{"formula": "clean Ru(0001) vs. amorphous HfO2 with 6.7 OH/nm²", "case": "initial uptake of HfCl4 after the inhibitor benzaldehyde (100 Pa; a layer with a one-molecule gap in each cell wherever it stays), 10 Pa precursor partial pressure", "xc": "transition-state theory on rev-vdW-DF2//r²SCAN+rVV10 (no better than guessing on published processes)", "remark": "this method missed its lab check on sticking probabilities; first steps on ideal surfaces, not a film's selectivity; one patch of a glass that a learned potential made; this approach missed its lab check on selectivity; uptake on HfO2 may be too high; uptake on Ru(0001) may be too high", "log10 of the uptake rate ratio of Ru(0001) to HfO2 at 150 °C": -0.4}